Simulation summary

[r²SCAN] Mo5Ge3C (P63/mcm, No. 193): Im ε_inter at ħω = 0.5 eV = 104, Im ε_inter at ħω = 0.75 eV = 59, Im ε_inter at ħω = 1 eV = 40, Im ε_inter at ħω = 1.25 eV = 36, Im ε_inter at ħω = 1.5 eV = 30, Im ε_inter at ħω = 2 eV = 20
[r²SCAN+rVV10] PaO2Br (Cmcm, No. 63): hole DOS mass m_dh = 2.4 m₀, VB effective density of states at 300 K = 9.5e+19 per cm³, ΔE(VB1–VB2) = 0.01 eV
[r²SCAN] Na2ZrOsO6 (Fm-3m): average Bader charge of Na = 0.91 e, average Bader charge of Zr = 2.64 e, average Bader charge of Os = 2.66 e, average Bader charge of O = -1.19 e
[r²SCAN] Gd2O2Se (P-3m1, No. 164): highest spin moment in any atom-centred sphere = 6.86 μ_B
[HSE06] Cr3BO6 (Pnma, No. 62): largest sphere-integrated Cr moment magnitude = 2.37 μ_B
[r²SCAN] MgNbPd4 (C2/m, No. 12): modulus of elasticity in shear = 56.1 GPa, Young's modulus = 151 GPa, Poisson ratio = 0.34, ρ = 9.67 g cm⁻³, K = 161 GPa, universal anisotropy index A^U = 1.4
[r²SCAN+rVV10] P2N6H10S (P21/c, No. 14): average Bader charge of P = 3.45 e, average Bader charge of N = -1.72 e, average Bader charge of H = 0.45 e, average Bader charge of S = -1.06 e
[r²SCAN] NaHf2(AsO4)3 (R-3c): average volume per atom = 15.4 Å^3/atom
[r²SCAN] Mg2RhGa3 (P63/mmc, No. 194): V_zz(Mg) = 0.77 ×10²¹ V/m², η of the EFG at Mg = 0.00, absolute value of eQV_zz/h at the magnesium nucleus = 3.68 MHz, frequency of the uppermost Mg NQR line = 1.11 MHz, V_zz(Rh) = -2.43 ×10²¹ V/m², η of the EFG at Rh = 0.00
[r²SCAN] ScAu2Al2 (I4/mmm, No. 139): d_NN(Au–Al) = 2.57 Å, d_NN(Sc–Au) = 3.08 Å
[r²SCAN] LaRhTe (P63/mmc, No. 194): reflectance at 450 nm = 45 %, reflectance at 550 nm = 49 %, reflectance at 633 nm = 44 %, reflectance at 650 nm = 43 %
[r²SCAN] BaCoAs2 (Fmm2): occupation n_4p per As atom = 4.0, centre of gravity of the occupied As 4p states with respect to the Fermi energy = -3.22 eV